Simulation summary

## HfIrCoGa (F-43m)
r²SCAN results
density of states N(E) averaged over approximately E_F ± 0.4 eV: 0.261 states/eV per atom
spin polarization near the Fermi level: 84.40 %
highest spin moment of any atom: 1.246 μB

## Ni8Ge (I4/mmm, #139), neutral nickel vacancy (V_Ni) (next to 2 Ge and 10 Ni), 27-atom host supercell
BEEF-vdW results
remark: doubtful
net spin magnetic moment per cell: 7.198 μB

## Mn6Fe2Co (Immm, #71)
PET-OMat-S (machine-learned potential) results
E_form: 0.07 eV atom⁻¹

## Ca2La2Ru (P4/mmm, #123), neutral calcium-on-lanthanum antisite (Ca_La), supercell size: 30 atoms, reference: pure elements
r2SCAN+SOC results
remark: doubtful: it includes the strain energy of another functional's geometry
E_f: 0.21 eV

## Zr3TiSeTe7 (P3m1, #156), bismuth at the tellurium position (Bi_Te) (site 6 of 7), sublattice concentration 1/21
LDA results
remark: doubtful: it includes the strain energy of another functional's geometry
energy of substitution: 1.32 eV

## α-TeVO4(001) slab (P2_1/c, #14), 12.1-Å-thick slab
optPBE-vdW results
remark: doubtful: it includes the strain energy of another functional's geometry
γ_surf: 0.59 J/m²

## Cd2Zn2Hg2S3Se3 (Cm, #8)
WC results
remark: doubtful: the gap is so narrow that the bands may be inverted
m_e*: 0.03 m₀

## MgPt2Ga(11-20) slab (P6_3/mmc, #194), 10.6-Å-thick slab
HSE06 results
vacuum work function: 4.60 eV

## Sc2C (P-3m1, #164), gold at the scandium position (Au_Sc), sublattice concentration 1/18
r2SCAN+SOC results
remark: doubtful: it includes the strain energy of another functional's geometry
energy of substitution: 1.18 eV

## Pt2CuIn4 (R-3m, #166), palladium at the platinum position (Pd_Pt), sublattice concentration 1/8
MS-PBEl results
remark: doubtful: it includes the strain energy of another functional's geometry
energy of substitution: 0.24 eV

## Pt4Ni4Ga (I4/mmm, #139)
PET-OMat-S (machine-learned potential) results
bulk elastic modulus: 208 GPa

## K2TlVSe4 (I-42m), (001) surface, 7.6 Å film
BEEF-vdW results
E_vac − E_CBM: 4.25 eV

## InFeB2O6 (R-3, #148), lead at the indium position (Pb_In), sublattice concentration 1/4
PBEsol+DMFT results
remark: not the ground state
maximum PM-phase persistent d-shell moment: 4.734 μB
maximum short-time (τ = 0) d-shell moment: 4.759 μB

## InGa3As2Sb2 (Cmm2)
r²SCAN results
E_form: -0.29 eV atom⁻¹

## Li6CuB4O10 (P1, #1), neutral oxygen vacancy (V_O) (site 9 of 10), supercell size: 42 atoms, reference: pure elements
BEEF-vdW results
remark: doubtful: it includes the strain energy of another functional's geometry
E_f: 4.86 eV

## Sc2RhZn(110) slab (Fm-3m, #225), 6.9-Å-thick slab
optB86b-vdW results
remark: doubtful: it includes the strain energy of another functional's geometry
γ_surf: 1.52 J/m²

## SrNiAl2(001) slab (Cmcm, #63), 10.7-Å-thick slab
HSE06 results
vacuum work function: 3.77 eV

## RbCrSe2 (P-3m1)
SevenNet-0 (machine-learned potential) results
lowest optical-branch frequency at the BZ center (negative for an imaginary mode): 60.57 1/cm

## TaSi2 (P3_212, #153), lithium at the tantalum position (Li_Ta), sublattice concentration 1/9
HSE06 results
density of states N(E) averaged over approximately E_F ± 0.4 eV: 0.220 states/eV per atom

## AuCu5(100) slab (Cmmm, #65), 11.0-Å-thick slab
mBEEF results
remark: doubtful: it includes the strain energy of another functional's geometry
γ_surf: 1.32 J/m²

## Sn2PtS2Se4 (P3m1, #156), neutral sulfur vacancy (V_S) (next to 3 Sn), supercell size: 36 atoms, reference: pure elements
optB88-vdW results
remark: doubtful: it includes the strain energy of another functional's geometry
E_f: 1.56 eV

## Ca2Pt3AlGe4 (P-4m2), neutral Ca vacancy, 30-atom cell
LDA results
density of states N(E) averaged over approximately E_F ± 0.4 eV: 0.458 states/eV per atom

## BaLa3, (11-20) slab, thickness ≈ 11 Å, Sr substituted for the outermost Ba
r²SCAN results
vacuum work function: 2.74 eV

## BaAl4O7 (C2/c, #15)
HSE06 results
remark: doubtful: it includes the strain energy of another functional's geometry
E_form: -3.21 eV atom⁻¹